Simulation summary

YAuCuSi2(100) [I-4m2], slab thickness = 8.1 Å by r2SCAN → calculated band gap 0.00 eV
La2NiSb(010) [Pnma], slab thickness = 9.0 Å by r2SCAN → calculated band gap 0.00 eV
Pb6S5Te [P2/m] by HSE06 → calculated band gap 0.68 eV
TiTaMo4(100) [Cmmm], slab thickness = 6.7 Å by HSE06 → calculated band gap 0.00 eV
ScGaN2(10-10) [R-3m], slab thickness = 4.5 Å by r2SCAN → calculated band gap 0.22 eV
MgNbCo2(110) [Fm-3m], slab thickness = 6.3 Å by r2SCAN → calculated band gap 0.00 eV
PaO2 [Fm-3m] by optB86b-vdW → calculated band gap 0.00 eV
GdPdBi, (110)-oriented slab, around 12 angstroms thick, outermost gadolinium swapped out for yttrium by HSE12s → calculated band gap 0.00 eV
In3AlAs2Sb2(11-20) [P3m1], slab thickness = 8.8 Å by HISS+SOC → calculated band gap 1.74 eV
Ti2Cu [Fmmm] by PBEsol → calculated band gap 0.00 eV
YbCeSe3(110) [Cmcm], slab thickness = 3.8 Å by HSE06 → calculated band gap 0.82 eV
Ni2PtF8(001) [C2/m], slab thickness = 8.3 Å by r²SCAN+rVV10 (remark: not the ground state) → calculated band gap 1.82 eV